First-principles data

r²SCAN run on Ni5AgCu4In2 (Cm) finished: In-site bond length averaged over the 14 nearest neighbours = 2.733 Å